First-principles data

* In3PAsSb (P-4m2), Mg substituting for In (next to 2 As and 2 P), 1 in 12: SCAN+rVV10 (remark: doubtful: it includes the strain energy of another functional's geometry) substitution energy E$_{sub}$ -0.2 eV
* Ag$_5$In (#160), Zn$_{In}$ defect, 1 in 4: GGA-PBEsol (remark: doubtful) substitution energy E$_{sub}$ -0.3 eV
* β-aluminum titanate, Ni$_{Al}$ defect, 1 in 12: r2SCAN meta-GGA substitution energy E$_{sub}$ 6.5 eV
* germanium disulfide (#43), Se$_{Ge}$ defect (site 1 of 2), 1 in 12: r2SCAN meta-GGA (remark: doubtful: it relaxed to a cell whose proportions differ from the given one's by over 8%) substitution energy E$_{sub}$ 2.8 eV
* HfTi4C5 (R-3m), W substituting for Hf, 1 in 4: GGA-PBEsol substitution energy E$_{sub}$ 1.0 eV
* ordered Sc$_{0.8}$Al$_{0.2}$N (#87), Ti$_{Sc}$ defect, 1 in 12: r2SCAN meta-GGA substitution energy E$_{sub}$ 0.4 eV
* CuAl2-type iron digermanide, Na$_{Ge}$ defect, 1 in 16: HSE06 hybrid DFT (remark: doubtful: it includes the strain energy of another functional's geometry) substitution energy E$_{sub}$ 0.8 eV
* ordered Hf$_{0.5}$Ti$_{0.5}$Ag (#99), Mo$_{Hf}$ defect, 1 in 8: SOGGA substitution energy E$_{sub}$ 1.4 eV
* Pt$_3$Se$_4$ (#166), I$_{Se}$ defect (site 2 of 2), 1 in 16: r2SCAN meta-GGA (remark: doubtful: it includes the strain energy of another functional's geometry) substitution energy E$_{sub}$ 0.4 eV
* SrMg$_2$Cu$_2$Sn$_2$ (#166), Ag$_{Mg}$ defect, 1 in 8: DFT-LDA (remark: doubtful: it includes the strain energy of another functional's geometry) substitution energy E$_{sub}$ 0.2 eV
* Au$_3$Ag$_2$Zn$_2$ (#12), Mg$_{Zn}$ defect, 1 in 8: GGA-PBEsol substitution energy E$_{sub}$ -0.8 eV
* lutetium scandate (#194), La$_{Sc}$ defect, 1 in 6: PET-OMAD-S (machine-learned potential) substitution energy E$_{sub}$ 3.1 eV
* Hf$_3$NbS$_8$ (#164), As$_{S}$ defect (site 3 of 4), 1 in 24: optB88-vdW (remark: doubtful: it includes the strain energy of another functional's geometry) substitution energy E$_{sub}$ 3.0 eV
* In$_4$Ga$_2$Te$_3$Se$_3$ (#156), Bi$_{Te}$ defect (site 3 of 3), 1 in 9: r2SCAN+D3(BJ) substitution energy E$_{sub}$ 1.5 eV
* ScIn$_2$N$_3$ (#9), Mg$_{In}$ defect (site 2 of 2), 1 in 12: r2SCAN meta-GGA substitution energy E$_{sub}$ 0.3 eV
* rhombohedral barium titanate, Cu$_{Ti}$ defect, 1 in 9: r2SCAN meta-GGA substitution energy E$_{sub}$ 10.4 eV
* spinel mercury chromite, In$_{Hg}$ defect, 1 in 4: GAM (remark: doubtful: it includes the strain energy of another functional's geometry) substitution energy E$_{sub}$ -1.9 eV
* beta-arsenic telluride, Pd$_{Te}$ defect (3-fold site), 1 in 21: r2SCAN+rVV10 substitution energy E$_{sub}$ 0.2 eV
* RuSi4P4 (P1), Sn substituting for Si (site 2 of 4), 1 in 16: DFT-LDA (remark: doubtful: it includes the strain energy of another functional's geometry) substitution energy E$_{sub}$ 0.9 eV
* ZrGe$_2$N$_4$ (#160), Sn$_{Ge}$ defect (3-fold site), 1 in 8: OFR2 (remark: doubtful: it includes the strain energy of another functional's geometry) substitution energy E$_{sub}$ 0.1 eV
* Cs$_2$CaCl$_2$I$_2$ (#139), Se$_{I}$ defect, 1 in 10: r2SCAN meta-GGA substitution energy E$_{sub}$ 2.6 eV
* Ti$_2$Al$_2$Hf$_2$C$_5$ (#166), B$_{C}$ defect (5-fold site), 1 in 15: GGA-PBEsol substitution energy E$_{sub}$ 1.7 eV
* WC-type molybdenum monocarbide, Ag$_{Mo}$ defect, 1 in 18: MS-B86bl (remark: doubtful: it includes the strain energy of another functional's geometry) substitution energy E$_{sub}$ 5.2 eV
* GaB$_4$P$_5$ (#44), Si$_{B}$ defect (site 1 of 2), 1 in 12: r2SCAN+rVV10 substitution energy E$_{sub}$ 1.6 eV
* Sc$_6$P$_2$S$_3$O (#2), Se$_{P}$ defect, 1 in 6: r2SCAN meta-GGA substitution energy E$_{sub}$ 0.1 eV
* Cd2SnO4 (Pbam), As substituting for Cd, 1 in 8: GGA-PBEsol substitution energy E$_{sub}$ 1.3 eV
* Fe$_2$Pt$_9$Au (#123), Pd$_{Pt}$ defect (site 3 of 4), 1 in 36: GGA-PBEsol substitution energy E$_{sub}$ 0.1 eV
* Zr$_2$BiAs (#194), Sb$_{Bi}$ defect, 1 in 8: HSE06 hybrid DFT substitution energy E$_{sub}$ -0.6 eV
* CoNi2Cu2 (P-3m1), Pd substituting for Co, 1 in 7: HSE06 hybrid DFT (remark: doubtful: the cell isn't fully relaxed) substitution energy E$_{sub}$ -3.1 eV
* TaNb2SiC4 (P3m1), N substituting for C (next to 3 Nb and 1 Si), 1 in 16: r2SCAN+SOC (remark: doubtful: it includes the strain energy of another functional's geometry) substitution energy E$_{sub}$ -1.8 eV
* CrPt$_4$ (#12), Au$_{Pt}$ defect (site 1 of 2), 1 in 24: r2SCAN meta-GGA substitution energy E$_{sub}$ 0.4 eV
* W2Rh9Zn (P4/mmm), In substituting for Zn, 1 in 4: SOGGA (remark: doubtful: it includes the strain energy of another functional's geometry) substitution energy E$_{sub}$ -0.2 eV